Calculated properties

r²SCAN+rVV10 predicts that C6H10Cu4I4N8S2 [P-1] has a hole effective mass at 2° from the a axis of 2.3 mₑ and an effective mass of holes at 10° to the ac-plane normal of 47 mₑ. r2SCAN meta-GGA predicts that Pd2IrBa6 [Pnnm] has a Ba 5d partial density of states at the Fermi level per eV per Ba atom of 0.62, an Ir 5d partial density of states at the Fermi level per eV per Ir atom of 0.097 and a Pd 4d partial density of states at the Fermi level per eV per Pd atom of 0.033. r²SCAN+U gives gillespite-type CrBaSi4O10 a C11 of 178 GPa, a C12 of 97.0 GPa, a C13 of 60.7 GPa, a C33 of 94.7 GPa, a C44 of 19.3 GPa and a C66 of 58.8 GPa. r2SCAN meta-GGA gives BaY3Ru [Pmma] an electronic DOS at the Fermi energy of 0.76 per eV per atom. r2SCAN meta-GGA gives ZnAuScY [F-43m] an electronic DOS at the Fermi energy of 0.63 per eV per atom. r2SCAN meta-GGA predicts that CrIr5 [P-62m] has a mean atoms-in-molecules (AIM) basin volume for Cr of 8.9 Å3 and a mean atoms-in-molecules (AIM) basin volume for Ir of 14.9 Å3. r2SCAN meta-GGA gives Ti6Pt5Ga [C2/m] a DOS at E_F with SOC of 0.60 per eV per atom. r2SCAN meta-GGA predicts that V4C2P [Cmcm] has an ε_2^inter(0.5 eV) of 92, an ε_2^inter(0.75 eV) of 54, an ε_2^inter(1 eV) of 47, an ε_2^inter(1.25 eV) of 42, an ε_2^inter(1.5 eV) of 39 and an ε_2^inter(2 eV) of 21.